According to a photovoltaic cell's simulation (drift-diffusion, with HSE06's gap and AMSET on r²SCAN's bands), ZnAl₂Te₄ (zinc aluminum telluride) in I4̄ (light: 450, lifetime: 1, gap: HSE06, bands: semilocal) has a PCE under a 450 nm laser of 50.6 %, a Voc (450 nm laser) of 1.69 V, a zero-bias spectral responsivity (SR) at a laser wavelength of 450 nm of 356 mA/W and a FF under 450 nm laser irradiation of 84 %. According to a photovoltaic cell's simulation (drift-diffusion, with HSE06's gap and AMSET on r²SCAN's bands), Cu₂MgIn₂S₅ in Cm has a PCE under a 450 nm laser of 24.6 %, a FF under 450 nm laser irradiation of 81 %, a zero-bias spectral responsivity (SR) at a laser wavelength of 450 nm of 360 mA/W and a Voc (450 nm laser) of 0.84 V. According to a photovoltaic cell's simulation (drift-diffusion, with HSE06's gap and AMSET on r²SCAN's bands), SiAsS in P1̄ has a PCE under a 450 nm laser of 43.6 %, a FF under 450 nm laser irradiation of 86 %, a zero-bias spectral responsivity (SR) at a laser wavelength of 450 nm of 360 mA/W and a Voc (450 nm laser) of 1.41 V. According to a photovoltaic cell's simulation (drift-diffusion, with HSE06's gap and AMSET on r²SCAN's bands), Mg₅Sn₃Ge₂P₁₀ in Pna2₁ has a PCE under a 450 nm laser of 51.2 %, a FF under 450 nm laser irradiation of 87 %, a zero-bias spectral responsivity (SR) at a laser wavelength of 450 nm of 361 mA/W and a Voc (450 nm laser) of 1.62 V. According to a photovoltaic cell's simulation (drift-diffusion, with HSE06's gap and AMSET on r²SCAN's bands), ordered Mg₀.₂₅Zn₀.₇₅Se in Pmn2₁ has a PCE under a 450 nm laser of 64.0 %, a FF under 450 nm laser irradiation of 84 %, a zero-bias spectral responsivity (SR) at a laser wavelength of 450 nm of 354 mA/W and a Voc (450 nm laser) of 2.15 V. At the a photovoltaic cell's simulation (drift-diffusion, with HSE06's gap and AMSET on r²SCAN's bands) level, KCuS in P6₃/mmc shows a PCE under a 450 nm laser of 38.4 %, a FF under 450 nm laser irradiation of 84 %, a zero-bias spectral responsivity (SR) at a laser wavelength of 450 nm of 359 mA/W and a Voc (450 nm laser) of 1.27 V. At the a photovoltaic cell's simulation (drift-diffusion, with HSE06's gap and AMSET on r²SCAN's bands) level, Pb₅SnO₈ in P2₁2₁2 shows a PCE under a 450 nm laser of 51.7 %, a FF under 450 nm laser irradiation of 83 %, a zero-bias spectral responsivity (SR) at a laser wavelength of 450 nm of 332 mA/W and a Voc (450 nm laser) of 1.88 V. At the a photovoltaic cell's simulation (drift-diffusion from r²SCAN+rVV10 and HSE06, with an input set by hand) level, TeS₇ in P2₁/c (light: 450, lifetime: 1, gap: HSE06, bands: semilocal, shift: -0.08) (remark: with an input set by hand) shows a PCE under a 450 nm laser of 49.7 %, a Voc (450 nm laser) of 1.85 V, a zero-bias spectral responsivity (SR) at a laser wavelength of 450 nm of 318 mA/W and a FF under 450 nm laser irradiation of 84 %.